[DFT-PBEsol] HfIn2CdO6 in R3: hole effective mass (harmonic mean over directions) = 1.445 mₑ, polycrystalline shear modulus in the Voigt-Reuss-Hill approximation = 53.56 GPa, isotropic Young's modulus in the Voigt–Reuss–Hill (VRH) scheme = 144.6 GPa, C11 = 269.2 GPa, C12 = 152.8 GPa
[DFT-r2SCAN] Sr2NaO2Br in R-3m (remark: doubtful): hole effective mass (harmonic mean over directions) = 4.616 mₑ
[DFT-PBEsol] InCuSiTe4 in I-4: hole effective mass (harmonic mean over directions) = 0.212 mₑ, polycrystalline shear modulus in the Voigt-Reuss-Hill approximation = 16.63 GPa, isotropic Young's modulus in the Voigt–Reuss–Hill (VRH) scheme = 42.41 GPa, C11 = 49.96 GPa, C12 = 16.65 GPa
[DFT-r2SCAN] BeCu2Br4 in I-42m: hole effective mass (harmonic mean over directions) = 1.355 mₑ, highest Gamma-point phonon wavenumber of the calculated cell = 466.1 1/cm
[DFT-r2SCAN] SnCaBaSb2 in Cmc2_1: hole effective mass (harmonic mean over directions) = 0.283 mₑ
[DFT (LDA)] Cu2InAlSeS3 in P1: hole effective mass (harmonic mean over directions) = 0.379 mₑ
[PBEsol+D3] Zn5MgTe6 in Pmm2: hole effective mass (harmonic mean over directions) = 0.209 mₑ
[mBJ] CdCaCs2Sb2 in P-4m2: hole effective mass (harmonic mean over directions) = 0.750 mₑ
[DFT-PBEsol] Ag3VSe4 in P-43m: hole effective mass (harmonic mean over directions) = 0.566 mₑ, polycrystalline shear modulus in the Voigt-Reuss-Hill approximation = 9.96 GPa, isotropic Young's modulus in the Voigt–Reuss–Hill (VRH) scheme = 26.48 GPa, C11 = 48.43 GPa, C12 = 14.69 GPa
[DFT-r2SCAN] K3TeO4Cl in P-43m (remark: doubtful): hole effective mass (harmonic mean over directions) = 8.160 mₑ
[DFT-r2SCAN] ordered Rb2PtSTe0.5Se0.5 in Cm (remark: doubtful): hole effective mass (harmonic mean over directions) = 1.008 mₑ
[DFT-HSE06] VRbOBr3Cl in P1 (remark: doubtful): hole effective mass (harmonic mean over directions) = 2.278 mₑ
[r2SCAN+D3(BJ)] ordered Mg0.8Zn0.2S in I4/m (remark: doubtful): hole effective mass (harmonic mean over directions) = 0.734 mₑ
[DFT (LDA)] ordered Mg0.25Cd0.25Zn0.5Te0.5S0.5 in P2: hole effective mass (harmonic mean over directions) = 0.257 mₑ, mixing energy relative to MgCdZn2S4 and MgCdZn2Te4 in the P-42m structure = 51.46 meV per atom
[r2SCAN+D3(BJ)] WSc2N4 in Fddd: hole effective mass (harmonic mean over directions) = 0.937 mₑ
[PBEsol+D3(BJ)] LaBiAl2O6 in I4mm (remark: doubtful): hole effective mass (harmonic mean over directions) = 1.104 mₑ
[PBEsol+U] V2SrO6 in C2/m (remark: doubtful): hole effective mass (harmonic mean over directions) = 7.274 mₑ
[DFT (LDA)] ordered HgI2Br0.5Cl0.5 in P1: hole effective mass (harmonic mean over directions) = 1.304 mₑ, highest Gamma-point phonon wavenumber of the calculated cell = 244.5 1/cm
[DFT-PBEsol] B4AsP3 in P-43m: hole effective mass (harmonic mean over directions) = 0.274 mₑ, polycrystalline shear modulus in the Voigt-Reuss-Hill approximation = 153.1 GPa, isotropic Young's modulus in the Voigt–Reuss–Hill (VRH) scheme = 349.2 GPa, highest Gamma-point phonon wavenumber of the calculated cell = 783.0 1/cm, mixing energy relative to BP and BAs in the F-43m structure = 11.75 meV per atom, polycrystalline Poisson's ratio ν (Hill average) = 0.141
[r2SCAN+D3(BJ)] MgCaAsCl in R-3m: hole effective mass (harmonic mean over directions) = 0.553 mₑ
[PBEsol+SOC] HfAg3KSe4 in P-43m: hole effective mass (harmonic mean over directions) = 0.629 mₑ, polycrystalline shear modulus in the Voigt-Reuss-Hill approximation = 3.36 GPa, isotropic Young's modulus in the Voigt–Reuss–Hill (VRH) scheme = 9.75 GPa, C11 = 52.69 GPa, C12 = 25.77 GPa
[DFT (LDA)] ordered LiSrP0.5As0.5 in P-6m2: hole effective mass (harmonic mean over directions) = 0.226 mₑ, polycrystalline shear modulus in the Voigt-Reuss-Hill approximation = 39.77 GPa, isotropic Young's modulus in the Voigt–Reuss–Hill (VRH) scheme = 94.11 GPa, C11 = 112.6 GPa, C12 = 22.01 GPa
[PBEsol+D3(BJ)] K2Ba2GaBO6 in Cm (remark: doubtful): hole effective mass (harmonic mean over directions) = 4.850 mₑ
[DFT-PBEsol] Al2Ga2P2AsSb in Pmm2 (remark: doubtful): hole effective mass (harmonic mean over directions) = 0.333 mₑ
[v2-sregTM] Ta2ZnN4 in Fd-3m: hole effective mass (harmonic mean over directions) = 0.284 mₑ
[AM05] LiAlTe2 in P-3m1: hole effective mass (harmonic mean over directions) = 0.337 mₑ
[DFT-PBEsol] BiLu2SbO8 in C2: hole effective mass (harmonic mean over directions) = 2.938 mₑ, polycrystalline shear modulus in the Voigt-Reuss-Hill approximation = 67.54 GPa, isotropic Young's modulus in the Voigt–Reuss–Hill (VRH) scheme = 176.4 GPa, highest Gamma-point phonon wavenumber of the calculated cell = 673.9 1/cm, mixing energy relative to LuBiO4 and LuSbO4 in the C2/c structure = 6.719 meV per atom, polycrystalline Poisson's ratio ν (Hill average) = 0.306
[vdW-DF-cx] SnThCs2S4 in P2/m (remark: doubtful): hole effective mass (harmonic mean over directions) = 0.483 mₑ
[DFT-PBEsol] SnCd2S4 in I-42m: hole effective mass (harmonic mean over directions) = 0.446 mₑ, polycrystalline shear modulus in the Voigt-Reuss-Hill approximation = 13.12 GPa, isotropic Young's modulus in the Voigt–Reuss–Hill (VRH) scheme = 33.94 GPa, C11 = 36.52 GPa, C12 = 18.10 GPa, C13 = 25.04 GPa
[DFT-r2SCAN] ZrNa2Cs2S3Se in P1 (remark: doubtful): hole effective mass (harmonic mean over directions) = 4.381 mₑ
[rSCAN] ordered Rb1.5K0.5S in P-4m2: hole effective mass (harmonic mean over directions) = 2.724 mₑ
[TASK] GaAsO4 in I-4: hole effective mass (harmonic mean over directions) = 4.274 mₑ